Simulation summary

| Formula | Symmetry | Functional | Mass density [g cm⁻³] | Signed distance to the hull of all other phases (positive above) [meV atom⁻¹] |
|---|---|---|---|---|
| trigonal Er2LuC2 | P-3m1 | r2SCAN | 8.98 | -5 |